Simulation summary

According to r2SCAN+rVV10, perovskite-type AgNbO3 (fully relaxed, space group P21/c) (remark: not checked against measurements) has a mean bond length of Ag of 2.596 Å, a shortest bond of Ag of 2.388 Å, an effective coordination number of Ag of 8, a largest displacement of Ag from its ideal site of 0.06 Å, a mean bond length of Nb of 1.971 Å and a shortest bond of Nb of 1.884 Å.